Fm-3m CaF2(110) on Cc Cu2SiSe3(010); r2SCAN+rVV10; interfacial work of separation 0.817 J m⁻²; shortest film–substrate distance 1.69 Å; interface dipole -2.55 eV
cubic ScF3(110)/tetragonal Bi2O2Se(103) heterojunction, coincidence cell 2; r2SCAN+rVV10 with HSE06 band edges; VBO (ScF3 − Bi2O2Se) -4.58 eV; CBO (ScF3 − Bi2O2Se) 3.27 eV
P63/mmc AuSn(10-10) on Pnma SrZrO3(010); r2SCAN+rVV10 with HSE06 band edges (remark: this method failed a lab check: a barrier's change between two metals on one substrate); n-type SBH 1.58 eV; p-type SBH 3.72 eV
Ta4OsC3 [P63/mmc]; DFT-r2SCAN; bulk modulus B 315 GPa
a-Al2O3–HfSi3 interface; DFT-r2SCAN (remark: a learned potential made the glass); metal work function after separation from the dielectric 4.31 eV; rigid work of separation 1.36 J m⁻²
a-Mg2Ta2O7/GaN gate stack; r2SCAN with hybrid band edges (remark: a learned potential made the glass); valence band offset (VBO, hole barrier) 1.47 eV
cubic ZnS(110)/orthorhombic BiGaO3(001) interface, coincidence cell 2; r2SCAN+rVV10; interfacial work of separation 0.927 J m⁻²; shortest film–substrate distance 1.97 Å; interface dipole 0.433 eV
cubic Fe6P2H [Fm-3m, cubic]; DFT-r2SCAN; crystallographic density Dx 6.79 g/cm³; energy above the convex hull of competing phases 139 meV per atom; cohesive energy 4.22 eV per atom; total DOS at the Fermi energy 0.49 per eV per atom